| formula | symmetry | system | theory | remark | result |
|---|---|---|---|---|---|
| one Fe atom on free-standing pristine monolayer 1T-TiS2 | - | - | HSE06+rVV10 on r2SCAN+rVV10 geometries | the same calculation in r2SCAN+rVV10 missed its lab check | binding energy (at its deepest site, against the free atom, positive if bound) 3.35 eV; energy relative to the free atom (at the transition state for passing through) -1.58 eV |
| one Mg atom on free-standing graphene with a divacancy whose 4 rim atoms are each terminated by one H | - | - | HSE06+rVV10 on r2SCAN+rVV10 geometries | the same calculation in r2SCAN+rVV10 missed its lab check | binding energy (at its deepest site, against the free atom, positive if bound) 0.20 eV; energy relative to the free atom (at the transition state for passing through) 1.52 eV; energy relative to an adatom on the pristine sheet (at its deepest site) -0.03 eV; energy relative to an adatom on the pristine sheet (at the transition state for passing through) 1.69 eV |
| Cu | Fm-3m | O-O pair (interstitial O), 108-site supercell, 2.54 Å apart, sharing 2 host neighbours, each O beside 6 Cu | PBEsol on rescaled r2SCAN geometries | not checked against measurements | binding energy (positive if they attract) 0.316 eV |
| one Ca atom on free-standing graphene with a four-atom vacancy (one C plus its three nearest neighbours removed) whose 6 rim atoms each carry one H | - | - | rev-vdW-DF2 on r2SCAN+rVV10 geometries | the same calculation in r2SCAN+rVV10 missed its lab check | binding energy (at its deepest site, against the free atom, positive if bound) 2.25 eV; energy relative to the free atom (at the transition state for passing through) -1.75 eV; energy relative to an adatom on the pristine sheet (at its deepest site) -1.34 eV; energy relative to an adatom on the pristine sheet (at the transition state for passing through) -0.84 eV |
| isolated Mo atom on suspended defect-free single-layer 2H-MoS2, strained 4% biaxially in tension | - | - | RPBE on r2SCAN+rVV10 geometries | the same calculation in r2SCAN+rVV10 missed its lab check | binding energy (at its deepest site, against the free atom, positive if bound) 2.68 eV |
| one palladium adatom on free-standing graphene bearing a Stone-Wales defect | - | - | r2SCAN+rVV10 | this method missed its lab check | binding energy (at its deepest site, against the free atom, positive if bound) 1.96 eV; energy relative to bulk Pd (at its deepest site) 2.47 eV; energy relative to an adatom on the pristine sheet (at its deepest site) -0.45 eV |
| individual Fe atom on a free-standing 1H-TaS2 membrane with a single-atom Ta vacancy | - | - | rev-vdW-DF2 | the same calculation in r2SCAN+rVV10 missed its lab check | binding energy (at its deepest site, against the free atom, positive if bound) 8.80 eV; energy relative to bulk Fe (at its deepest site) -3.77 eV; energy relative to an adatom on the pristine sheet (at its deepest site) -4.47 eV |
| one H atom on free-standing monolayer h-BN with a divacancy | - | - | r2SCAN+rVV10 | barely checked against measurements | binding energy (at its deepest site, against the free atom, positive if bound) 5.04 eV; energy relative to ½ H2 (at its deepest site) -2.71 eV; energy relative to an adatom on the pristine sheet (at its deepest site) -4.97 eV |
| lone tin adatom on suspended monolayer 1H-WSe2 with one W and three of its coordinating Se atoms missing, cut from the upper surface | - | - | rev-vdW-DF2 on r2SCAN+rVV10 geometries | the same calculation in r2SCAN+rVV10 missed its lab check | binding energy (at its deepest site, against the free atom, positive if bound) 3.09 eV; energy relative to the free atom (at the transition state for passing through) -2.40 eV; energy relative to an adatom on the pristine sheet (at its deepest site) -2.11 eV; energy relative to an adatom on the pristine sheet (at the transition state for passing through) -1.43 eV |
| Cs single atom on divacancy-defective freestanding h-BN monolayer | - | - | r2SCAN+rVV10 | this method missed its lab check | binding energy (at its deepest site, against the free atom, positive if bound) 3.91 eV; energy relative to the free atom (at the transition state for passing through) 1.77 eV; energy relative to bulk Cs (at its deepest site) -3.13 eV; energy relative to bulk Cs (at the transition state for passing through) 2.55 eV; energy relative to an adatom on the pristine sheet (at its deepest site) -3.63 eV; energy relative to an adatom on the pristine sheet (at the transition state for passing through) 2.05 eV |
| one W atom on free-standing graphene with a single C vacancy whose 3 rim atoms are replaced by N | - | - | HSE06+rVV10 on r2SCAN+rVV10 geometries | the same calculation in r2SCAN+rVV10 missed its lab check; a lower state that displaces an atom of the sheet isn't counted | binding energy (at its deepest site, against the free atom, positive if bound) 5.61 eV; energy relative to an adatom on the pristine sheet (at its deepest site) -5.06 eV |
| Y adatom on free-standing graphene with a divacancy having 4 edge C atoms substituted by O | - | - | rev-vdW-DF2 on r2SCAN+rVV10 geometries | the same calculation in r2SCAN+rVV10 missed its lab check | binding energy (at its deepest site, against the free atom, positive if bound) 4.61 eV; energy relative to the free atom (at the transition state for passing through) -2.92 eV; energy relative to an adatom on the pristine sheet (at its deepest site) -2.91 eV; energy relative to an adatom on the pristine sheet (at the transition state for passing through) -1.23 eV |
| one Mg atom on defect-free freestanding single-layer 1T-ZrS2 | - | - | HSE06+rVV10 on r2SCAN+rVV10 geometries | the same calculation in r2SCAN+rVV10 missed its lab check; may not be converged | binding energy (at its deepest site, against the free atom, positive if bound) 1.65 eV; energy relative to the free atom (at the transition state for passing through) 1.93 eV |
| one Mo atom on a free-standing 1H-WS2 sheet with an O impurity on one S site of the upper surface | - | - | r2SCAN+rVV10 | this method missed its lab check; a lower state that displaces an atom of the sheet isn't counted | binding energy (at its deepest site, against the free atom, positive if bound) 1.56 eV; energy relative to bulk Mo (at its deepest site) 4.43 eV; energy relative to an adatom on the pristine sheet (at its deepest site) -0.75 eV |
| one Ti atom on free-standing pristine monolayer 1H-MoS2, at 6% biaxial tension | - | - | rev-vdW-DF2 on r2SCAN+rVV10 geometries | the same calculation in r2SCAN+rVV10 missed its lab check | binding energy (at its deepest site, against the free atom, positive if bound) 4.60 eV |
| V adatom on free-standing graphene with a divacancy having 4 edge C atoms substituted by O | - | - | rev-vdW-DF2 on r2SCAN+rVV10 geometries | the same calculation in r2SCAN+rVV10 missed its lab check | binding energy (at its deepest site, against the free atom, positive if bound) 3.33 eV; energy relative to the free atom (at the transition state for passing through) -1.88 eV; energy relative to an adatom on the pristine sheet (at its deepest site) -2.06 eV; energy relative to an adatom on the pristine sheet (at the transition state for passing through) -0.62 eV |